P on Si's site near the interface of SiO2 on Si3N4, 0.9 Å into the amorphous SiO2 from interface 2, at a site bonded to 1 N + 3 O by TASK (remark: one site in one model; the same calculation in HSE06 missed its lab check) -> +1/-1 trap level above the valence band edge of amorphous Si3N4 2.00 eV